formula, space group, case, method, remark, result
AgRuTi4, P4/mmm, "(110) slab, 4.2 Å film", HSE06, -, work function 4.1 eV
VSe2H, R3m, "sheet, 5 layers", LDA, doubtful, ionization energy 5.4 eV
WNb2SiGe, Pmc2_1, -, LDA, -, density of states within about 0.4 eV of the Fermi level 0.598 states/eV per atom; energy of mixing from Nb2WSi2 and Nb2WGe2 in the P4/mbm structure 1.113 meV/atom
SrZn2O3, Immm, "Hg substituting for Zn, 1 in 18", HSE06, -, calculated widest gap near the Fermi level 2.575 eV; calculated gap between filled and empty levels 2.575 eV
Sn2Sc6O, P-3m1, -, OFR2, -, density of states within about 0.2 eV of the Fermi level 1.226 states/eV per atom
MnInI3, C2/m, -, PBEsol, not the ground state; without LO-TO splitting, top optical phonon 224 cm-1
Nb4Pb2SrBa2O15, P3m1, -, PBEsol, -, volume 14 Å³/atom
Al2Ga3Y, P-3m1, "point defect V(Ga)^0 (10-fold site), 36-atom cell, from the pure elements", PET-MAD-S 1.6 (machine-learned potential), -, defect formation energy 1.1 eV
RhLiNa2H6, Fm-3m, "(110) slab, 7.6 Å film", PBEsol, -, surface energy 0.6 J/m2
NbBiO4, P-1, "point defect Si(Bi) (6-fold site), 1 in 4", PBEsol, -, net spin moment of the cell 1 μB; largest spin moment on one atom 0.147 μB
Ni5Pd7, -, "(100) slab, about 11 Å thick", LDA, -, net moment 0.5 μB/atom
Zn2RhTi3, P4mm, "point defect Hg(Zn) (next to 1 Rh, 9 Ti and 4 Zn), 1 in 8", SCAN+rVV10, doubtful: it includes the strain energy of another functional's geometry, substitution energy 0.2 eV